Simulation summary

According to PBEsol, MgCd₂Se₃ in Cmc2₁, No. 36 (-1% biaxial strain in the (001) plane) has a mean atomic volume of 27.1 Å^3/atom.